Simulation summary

| crystal | symmetry | theory | result |
|---|---|---|---|
| Cu2 Si1 Ti1 | F-43m | LDA | average DOS within approximately ±0.2 eV of the Fermi level 0.574 states/eV per atom; average band velocity magnitude at EF 3.189 10⁵ m/s |
| Al2 Ba1 Te4 | I422 | HSE06 | formation energy from the elements -1.07 eV per atom |